DFT results

| compound | space group | system | method | remark | result |
|---|---|---|---|---|---|
| C₆ON₄ | No. 14 | - | r2SCAN+rVV10 | - | G 6 GPa; Young's modulus E 15 GPa |
| Ba₃Ge₂N₂ | No. 11 | species: N2 | r²SCAN | - | average N₂ desorption energy for complete release 1.96 eV per molecule; maximum mass loss as N₂ 4.8 % |
| vanadium carbide (V₆C₅) | No. 151 | - | r²SCAN | - | G 186 GPa; Young's modulus E 447 GPa |
| calcium aluminum germanide (Ca₃Al₂Ge₂) | No. 71 | (001)-oriented surface | r²SCAN | - | E_surf 0.54 J m⁻² |
| BaTe₂O₆ | No. 63 | - | derived from HSE06, and from the study of self-trapping (r2SCAN, with the carrier's self-interaction removed), with any spin-orbit correction | - | computed bandgap with any SOC correction, minus the depth of the electron polaron level 1.58 eV |
| tungsten nickel boride (WNiB) | No. 62 | - | r²SCAN | - | G 178 GPa; Young's modulus E 453 GPa |
| Fe₃Pd₄Cu intermetallic | No. 123 | - | r²SCAN | - | average volume per atom 13.6 A^3/atom |
| La₂CuAl intermetallic | No. 11 | - | r²SCAN | - | compression modulus 51 GPa |
| Ag₂AlBS₄ | No. 82 | - | r2SCAN+rVV10 | - | closest approach in energy of the next band to the lowest conduction band in the vicinity of the CBM 0.04 eV; electron effective mass in the lightest direction 0.29 mₑ; heaviest principal electron mass 0.33 mₑ; energy of the lowest opposite-spin conduction state above the conduction band minimum 0.00 eV; splitting between the lowest and next conduction bands at the conduction band minimum 0.06 eV; minimum splitting between the top two valence bands near the VBM 0.40 eV |
| Na₂BaSi₂O₆ | No. 4 | - | DD-r2SCANH with spin-orbit coupling | - | computed band gap 8.31 eV |
| Zr₆NiGa₂ intermetallic | No. 189 | - | r²SCAN | the magnetic order is undecided | highest magnetic moment on any atom 0.05 μ_B; saturation magnetisation μ_0M_s 0.05 T; unsigned degree of spin polarisation at EF 19 %; FM stabilisation energy against the most favourable competing order 0.0 meV per magnetic atom |
| LaHfSbO₆ | No. 149 | - | r²SCAN | - | compression modulus 139 GPa |